Simulation summary

Q: What does GGA-PBEsol give for a K_i^× center in Au2KTe2Tl in P-3m1, #164 (24 atoms/cell)?
A: The DOS within ~0.4 eV of EF is 0.192 states/eV per atom.

Task: estimate the GGA-PBEsol result for a B_C center (next to 3 Hf and 3 Zr) in C2Hf3N2Zr in R3m, #160 (site fraction 1/8).
Answer: ΔE_sub 0.97 eV

Task: estimate the HSE06 result for Cs2Pd3S4(110) surface in Fmmm, #69 (film thickness 5.4 Å).
Answer: theoretical band-gap energy 0.92 eV

Q: What does GGA-PBEsol give for a Sb_P center (site 2 of 2) in Fe2LiNaP2 in P4mm, #99 (site fraction 1/8)?
A: The DOS within ~0.4 eV of EF is 0.581 states/eV per atom.